Calculations on RbSm2CuSe4 (space group Cmcm) with HSE06 hybrid DFT (remark: 4f levels left out) yield a calculated bandgap of 1.59 eV. Calculations on OsTc2O8 (space group P-3m1) with HSE06 hybrid DFT yield a calculated bandgap of 0.57 eV. Calculations on monoclinic HfMn2Se6 (space group C2/m, No. 12) with HSE06 hybrid DFT yield a calculated bandgap of 0.34 eV. With r2SCAN meta-GGA, we obtain for rhombohedral C2N2NbZr3 (space group R-3m, No. 166) a calculated bandgap of 0.00 eV. With r2SCAN+U, we obtain for monoclinic MnO6OsRa (space group C2, No. 5) a calculated bandgap of 0.42 eV. With r2SCAN meta-GGA, we obtain for trigonal InPd2Se3 (space group P-3m1, No. 164) a calculated bandgap of 0.00 eV. Calculations on triclinic K2Se3V (space group P-1, No. 2) with HSE06 hybrid DFT yield a calculated bandgap of 2.13 eV. Calculations on monoclinic Br4InKRb2 (space group P2/m, No. 10) with HSE06 hybrid DFT yield a calculated bandgap of 3.83 eV. Calculations on orthorhombic In3Pd2Y (space group Immm, No. 71) with r2SCAN meta-GGA yield a calculated bandgap of 0.00 eV. Calculations on monoclinic C12H14Cl4CuF2N2 (space group P21/c, No. 14) with HSE06 hybrid DFT yield a calculated bandgap of 2.77 eV. Calculations on triclinic AuF12Na6 (space group P-1, No. 2) with HSE06 hybrid DFT yield a calculated bandgap of 2.38 eV. With r2SCAN meta-GGA, we obtain for tetragonal Au2La2Sr (space group P4/mbm, No. 127) a calculated bandgap of 0.00 eV.